Task: estimate the PBE0-D3(BJ) result for the gas-phase reaction Zr(iBu)4 → ZrH(iBu)3 + Me2C=CH2 (remark: not checked against measurements; the saddle lies below the separated products).
Answer: ΔH‡ (298 K), one step 99.0 kJ mol⁻¹ and activation entropy ΔS‡ at T = 298 K and p = 1 bar for a single step -9 J/(mol K)

Task: estimate the rev-vdW-DF2 with HSE06 band edges result for Rh_{Si} in zinc-blende GeSi (Δμi = 0 for all elements, relative to the elemental phases) (remark: not checked against measurements).
Answer: midgap formation energy 0.90 eV and q minimizing the formation energy E_f(q) at EF = Eg/2 above the VBM 0.00 e

Task: estimate the transition-state theory on r2SCAN+rVV10 result for the reaction N-H* + Ru(EtCp)(NC4H4) → N-Ru(NC4H4)* + EtCpH (Ru(EtCp)(NC4H4) = (ethylcyclopentadienyl)(pyrrolyl)ruthenium) on amorphous Si3N4 with 4.3 NH2 and 4.3 NH per nm² (1.16 nm² cell, gas at 10 Pa) (remark: this method missed its lab check on sticking probabilities; its edge-sharing tetrahedra may be unusually reactive; one patch of a glass that a learned potential made; the slab has a lower form; with estimated vibrations).
Answer: log10 of the pre-exponential factor for the reaction from the adsorbed state in s⁻¹ at 250 °C 12.2 and base-10 logarithm of the unimolecular rate constant from the adsorbed state in s⁻¹ at 250 °C -6.9

Q: What does r2SCAN+rVV10 give for Ti single atom + 2 V_S2 (adjacent columns) in free-standing 1H-WS2 monolayer (at the saddle point for penetration through the sheet)?
A: The deformation energy of the sheet is 4.75 eV.

Q: What does transition-state theory on optB88-vdW//r2SCAN+rVV10 give for the reaction Ru(chd)(CO)3 → C9H7O3Ru* + H* (by C-H scission; Ru(chd)(CO)3 = tricarbonyl(1,3-cyclohexadiene)ruthenium) on bare Ru(0001) (1.01 nm² cell, gas at 10 Pa) (remark: r2SCAN+rVV10 missed its lab check on sticking probabilities; a lower path may exist; assumes that the H is carried off; with estimated vibrations)?
A: The log10 of the net rate per site in s⁻¹ at 150 °C, ignoring competing reactions is 0.0, the log10 of the net rate per site in s⁻¹ at 250 °C, ignoring competing reactions is 2.4, the log10 of the net rate per site in s⁻¹ at 350 °C, ignoring competing reactions is 3.8 and the log10 of the net rate per site in s⁻¹ at 450 °C, ignoring competing reactions is 4.1.

Task: estimate the r2SCAN with half a core hole result for an O atom (neighbours Zn at 1.92 Å (which has 4 O), In at 2.00 Å (4 O), In at 2.07 Å (6 O)) in amorphous InGaZnO4 (defect-free, quenched sample 8, 1 eV broadening, energy scale calibrated to ZnO's measured peak) (remark: not checked against measurements; a learned potential made the glass).
Answer: cross section at the 1st of 4 maxima in the O K-edge NEXAFS spectrum 0.86 Mb, σ_peak (O K-edge, 2nd of 4 peaks) 0.84 Mb, O K-edge XANES intensity at the top of peak 3 of 4 (as a cross section) 0.82 Mb and O K-edge XAS intensity at the top of peak 4 of 4 (as a cross section) 0.54 Mb

Q: What does transition-state theory on CCSD(T)//PBE0-D3(BJ) give for the gas-phase reaction SiMe3(NMe2) → SiHMe3 + MeN=CH2 (remark: not checked against measurements)?
A: The log10 of the HPL rate constant k∞ in s⁻¹ at 200 °C is -25.3, the log10 of the HPL rate constant k∞ in s⁻¹ at 300 °C is -18.6 and the log10 of the HPL rate constant k∞ in s⁻¹ at 400 °C is -13.9.

Q: What does B2GP-PLYP-D3(BJ)//ωB97X-D3(BJ) give for the dissociation of gaseous SbCl2(SH) into SbCl2 and SH (remark: not checked against measurements)?
A: The bond strength (BDE, 0 K) is 2.56 eV.

Q: What does detailed balance with unit sticking on r2SCAN+rVV10//rev-vdW-DF2 give for C2H6(ads) on Mo5Si3(110) with Si termination (remark: the same calculation in rev-vdW-DF2 missed its lab check on binding energies)?
A: The base-10 logarithm of the desorption rate constant in s⁻¹ at 200 °C is 11.3, the base-10 logarithm of the desorption rate constant in s⁻¹ at 300 °C is 11.6 and the base-10 logarithm of the desorption rate constant in s⁻¹ at 400 °C is 11.8.

Task: estimate the HSE06 result for interstitial H in amorphous In-Ga-Zn oxide (In:Ga:Zn = 1:1:2) (162-atom sample no. 5) (remark: a learned potential made the glass; not checked against measurements; the RPA puts such levels lower in energy).
Answer: (+1/-1) CTL below the CBM (minimum-energy site for each charge, hydridic H only at -1) -0.90 eV and (+1/-1) charge transition level below the conduction band minimum, between the most stable site of each charge state -0.75 eV

Task: estimate the ωB97M-V/SMD//B3LYP-D4 with no outer waters result for the aqueous equilibrium [Fe(H2O)6]³⁺ + C10H12N2O8⁴⁻ ⇌ [Fe(C10H12N2O8)(H2O)]⁻ + 5 H2O (ligand, in any protonation state: ethylenediaminetetraacetate) (remark: this method missed its lab check; the method's mean absolute error on like measurements is 8.1 log units; a ligand is largely a radical, so the oxidation state is only formal).
Answer: log10 of the association constant at 25 °C 71.5 and standard molar Gibbs energy of reaction at 25 °C -407.9 kJ mol⁻¹

Task: estimate the r2SCAN with spin–orbit coupling + Boltzmann transport with a constant mean free path result for BaNiO3-type BaZrSe3 (r2SCAN-optimized geometry) (remark: the same calculation in r2SCAN missed its lab check; without dispersion, so weakly bound layers or chains may lie too far apart; its Fermi surface is small, so slight doping could change this greatly; it has a gap, or nearly one, in some functional, so may be no metal; the mean Hall coefficient's sign depends on the scattering that is assumed; may not be converged).
Answer: apparent carrier concentration from the magnitude of the mean Hall coefficient at 295 K 0.0239 ×10²² cm⁻³ and μH(295 K) per nm of mean free path 1.35 cm2/V·s

Task: estimate the ωB97M-V//PBE0-D3(BJ) result for the gas-phase reaction Ir(MeCp)(cod) → IrH(cod) + cyclo[C(CH2)CHCHCHCH] (cod: 1,5-cyclooctadiene) (remark: not checked against measurements).
Answer: enthalpy of reaction at 298 K 371.0 kJ mol⁻¹

Q: What does optB88-vdW//rev-vdW-DF2 give for CH2NC(CH3)NC* → CHNC(CH3)NC* + H* on Ni(111) (remark: not checked against measurements)?
A: The energy change of the surface reaction, each species adsorbed on its own is -0.07 eV.

Q: What does scalar-relativistic r2SCAN give for an isolated P⁰–Sn⁰ atom pair (most stable electronic state found, plus sign indicates excess positive charge on the Sn side)?
A: The electric dipole moment μ(r = 2 Å) is 2.02 D and the electric dipole moment μ(r = 2.2 Å) is 1.66 D.

Task: estimate the r2SCAN result for an unsupported Ø 1.19 nm nanowire with [100] axial orientation, made of cubic TiN in Fm-3m, cubic (50 atoms per unit cell, composition Ti25N25, T = 300 K, transport along the wire axis, projected onto atomic spheres).
Answer: fraction of the ballistic conductance carried by undercoordinated atoms 64.0 %